- YS/InGaP₂(110) metal-semiconductor junction: DFT (r2SCAN) γ_int 0.30 J/m²